Simulation summary

## ZnO, defect pair of a substitutional Ag impurity at the Zn site and a Zn vacancy defect (Ag_Zn–v_Zn), charge -2, spin 1/2, about Cs symmetry, nucleus: Ag with 4 O at 1.97 to 2.39 Å, part of the defect and with the most spin
r2SCAN on HSE06 geometries results
remark: transition-metal guests' couplings missed their lab check; the orbital term is left out, and may be large
isotropic component of the silver-107 hyperfine tensor: -151 MHz
axial component b of the ¹⁰⁷Ag hyperfine tensor (A∥ = A_iso + 2b): -26.8 MHz